Computed values

formula; space group; case; functional; remark; result
surface reaction Rh(acac)(a) → Rh(a) + acac(a) over Rh(100); -; acac: acetylacetonate; harmonic transition-state theory on rev-vdW-DF2; "this method missed its lab check on barriers; the barrier may be too low, as DFT didn't follow the whole path"; "log10 of the forward rate constant in s⁻¹ (200 °C) 4.2; log10 of the forward rate constant in s⁻¹ (300 °C) 5.8; log10 of the forward rate constant in s⁻¹ (400 °C) 6.9; log10 of the backward rate constant in s⁻¹ (300 °C, per site at unit coverages) 6.6"
monoclinic HfO₂(1̄11), bare; -; reaction InMe3 → InMe2* + Me* (dissociative adsorption), simulation box cross-sectional area: 1.31 nm2; r²SCAN+rVV10; -; "zero-point correction to the adsorption energy before reaction 0.01 eV; zero-point correction to the reaction energy (from the separated reactants to the product) 0.00 eV"
Ir(111) (clean surface); -; ordered monolayer of the alkyne C6H10 (R-C≡CH → RCC* + ½ H2, R = butyl), coverage 4.49 molecules nm⁻², 2 per surface cell; r²SCAN+rVV10 on rev-vdW-DF2 geometries; "not checked against measurements; a thicker slab probably binds a little more strongly"; reaction energy per molecule (from the uncoated surface and the gas, negative if favourable) -2.09 eV
wurtzite AlN; -; Li_Al–Ga_Al pair, charge q = 0, electron spin 1, symmetry ≈ Cs; HSE06; -; "net spin on all the Al atoms 0.00 electrons; net spin on all the Ga atoms -0.01 electrons; net spin on all the Li atoms 0.06 electrons; net spin on all the N atoms 1.95 electrons"
NiAl; No. 221; Zr diffusion by exchange with a vacancy, begun from Zr on an Ni site and an Ni vacancy, lowest pair configuration with Zr relocated to an Al site; PBEsol on r²SCAN geometries; "the same calculation in r2SCAN missed its lab check; an upper bound"; activation energy of diffusion at a fixed vacancy concentration 2.28 eV
Ta-O bond breaking by H₃PO₄(aq) in Ta₂O₅ modeled as a TaO(OH)₂-OTaO(OH)₂ cluster; -; with 4 extra explicit water molecules and 1 M etchant, route where the new group first attaches to the metal; r²SCAN-D4/SMD//B3LYP-D4; "this method missed its lab check; includes the metal's uptake of water; the metal may hold too few waters; forms with a further bridge, which can be much lower, were left out"; "Gibbs energy of the reactant complex relative to the separated reactants (25 °C) -112.6 kJ/mol; Gibbs energy of the first transition state relative to the separated reactants (Ta-O forms, 25 °C) -75.2 kJ/mol; Gibbs energy of the first intermediate relative to the separated reactants (with the bond whole and a new group other than water on the metal, 25 °C) -123.3 kJ/mol; Gibbs energy of the second transition state relative to the separated reactants (Ta-O forms, 25 °C) -90.2 kJ/mol; Gibbs energy of the second intermediate relative to the separated reactants (with the bond whole and a new group other than water on the metal, 25 °C) -111.3 kJ/mol; Gibbs energy of the third transition state relative to the separated reactants (H transfer, 25 °C) -87.0 kJ/mol"
bare silicon (100) surface with p(2×2) buckled dimers; -; reaction Sn(NMe2)4 → Sn(NMe2)3* + NMe2* (dissociative adsorption), simulation box cross-sectional area: 1.18 nm2; r²SCAN+rVV10; -; change in the cell's outward dipole (with the products adsorbed, from the surface before the step) 0.78 e Å
wurtzite GaN; -; Ge_Ga–Fe_Ga pair, charge state +1, total spin 5/2, point group approx. Cs; HSE06; -; "net spin on all the Fe atoms 4.14 electrons; net spin on all the Ga atoms 0.10 electrons; net spin on all the Ge atoms 0.01 electrons; net spin on all the N atoms 0.76 electrons"
α-Al₂O₃; -; Ir_Al center, charge -2, spin 1, about C3 symmetry, nucleus: Al with 6 O at 1.91 to 1.93 Å, 2.7 Å from the atom with the most spin; HSE06; "this charge is never the stable one; the isotropic part lacks core polarization"; "principal ²⁷Al hyperfine value (smallest in size) -1.86 MHz; principal ²⁷Al hyperfine value (middle in size) -3.92 MHz; principal ²⁷Al hyperfine value (largest in size) -3.92 MHz"
monoclinic ZrO₂; No. 14; Hf_Zr–F_O pair, charge +1, on the O site with 3 Zr at 2.05 to 2.16 Å, atom: O with 1 Hf at 2.07 Å and 3 Zr at 2.16 to 2.29 Å, 2.1 Å from the defect; r²SCAN ΔSCF; such values missed their lab check; "core-level O 1s binding-energy shift (relative to the same site in the perfect crystal) 0.38 eV; core-level O 1s binding-energy shift (relative to the mean over O's sites in the perfect crystal) 0.60 eV; initial-state part of the O 1s shift (relative to the same site in the perfect crystal) 0.30 eV; final-state (screening) part of the O 1s shift (relative to the same site in the perfect crystal) 0.08 eV"
monoclinic Ga₂O₃; -; Va_Ga–S_O pair, 4 O around the Ga site (mean 1.84 Å) and 3 Ga around the O site (mean 1.87 Å), M = 0 μ_B for charge +1, 1 μ_B for charge 0; r²SCAN; "one charge is never the lowest (negative U); the same atoms are lower as another defect; it has rearranged away from the named sites; from an extrapolated curve; such values missed their lab check"; "relaxation energy (charge 0, from the geometry of charge +1) 2.20 eV; Huang Rhys factor (charge 0, from the geometry of charge +1) 53"
zb-GaN:Sr,Si with Sr on 8.33% and Si on 8.33% of cation sites; -; 0 GPa, Ga₄₀Sr₄Si₄N₄₈ quasirandom supercell, single configuration; r²SCAN+rVV10; -; "mean Bader charge of Ga 1.64 e; mean Bader charge of Si 3.11 e; mean Bader charge of Sr 1.43 e; mean Bader charge of N -1.74 e"
substitutional Cl on the O site in amorphous Ga-Zn-O (Ga:Zn = 1:1); -; O site, d(Ga–O) = 1.84, 1.86 Å and d(Zn–O) = 1.94 Å in the defect-free cell; HSE06; "a learned potential made the glass; not checked against measurements; one site in one model; includes a lasting rearrangement of the glass"; Fermi level, counted upwards from the conduction band minimum, at which the ion takes two electrons and parts into a neutral O vacancy and a distant ion (charge +1) 0.09 eV
amorphous indium gallium zinc oxide with an atomic ratio of In:Ga:Zn = 3:2:1; -; "Ga atom (neighbours O at 1.84, 1.87, 1.87 and 1.89 Å; nearest metal Ga at 3.15 Å; 1.72 Å from the defect) at an O vacancy (charge +2; the missing O was bonded to 1 In and 2 Ga; nearest metals Ga at 1.7 Å, In at 2.4 Å, Ga at 2.9 Å, Ga at 3.0 Å and In at 3.4 Å)"; r²SCAN; "such values missed their lab check; a learned potential made the glass; includes a lasting rearrangement of the glass; the sign means little, as η is near 1"; "quadrupole coupling C_Q of ⁷¹Ga -9.4 MHz; field-gradient asymmetry η 0.90"
Mo2C; Pbcn; Mg on Mo's site, rich limits set by the pure elements or spontaneous vacancies, ignoring other compounds; r²SCAN; not checked against measurements; "solution energy (Mo-rich, Mg from bulk Mg) 0.58 eV; solution energy (C-rich, Mg from bulk Mg) 0.32 eV"
the aqueous cleavage of the Ge-O bond of Ge(OH)-OGeOH (a cluster model of GeO) by HF2⁻; -; 3 further explicit waters, etchant at 1 mol/L, an alternative to the lowest path found, associative path; r²SCAN-D4/SMD//B3LYP-D4; "this method missed its lab check; rough, as a constrained structure stands in for a saddle"; Gibbs energy barrier at 25 °C (largest rise from the reactants or any minimum reached first) 63.8 kJ/mol